* p(2×2)-O/Ir(111) (0.25 ML, fcc hollow), O atom (bonded to C; accepting an H bond from O) of intact adsorbed acetylacetone (enol), surface coverage 0.98 nm⁻²: r2SCAN ΔSCF on r2SCAN+rVV10 geometries (remark: not checked against measurements; a bond of the surface opens) core-level O 1s binding-energy shift (relative to O bonded to C in gaseous Hacac, after adding the adsorbate-free surface's work function) -0.96 eV, initial-state part of the O 1s shift (relative to O bonded to C in gaseous Hacac, after adding the adsorbate-free surface's work function) 1.35 eV, final-state (screening) part of the O 1s shift (relative to O bonded to C in gaseous Hacac, after adding the adsorbate-free surface's work function) -2.31 eV
* S at the Σ13 (510)[001] symmetric tilt grain boundary in bcc Mo, 1.32 solute atoms per nm²: DFT-r2SCAN (remark: this method missed its lab check) E$_{seg}$ at the most stable site (reference: most stable site in bulk Mo, negative = bound) -2.97 eV
* clean Si(001)-2×1, gain peak (mostly the Sb-H stretch of SbH2 bonded to Si; the lower in wavenumber of 2 such) in the infrared difference spectrum (after less before, reacting groups only, field normal to the surface, 20 cm-1 line width) of the step SbH3(g) → SbH2* + H* (at the two atoms of one dimer (bare Si and bare Si)), 2.4 nm² cell: r2SCAN+rVV10 (remark: not checked against measurements; this method's intensities are noisy on Si and Ge, and weak ones by twofold or more; the product may have lower forms) integrated absorption intensity A gained per cell, as for one IR line of equal height 1.1 km/mol
* gas-phase dissociation SiMeF3 → SiMeF2 + F: r2SCAN-D4//ωB97X-D3(BJ) (remark: not checked against measurements) BDE(0 K) 6.90 eV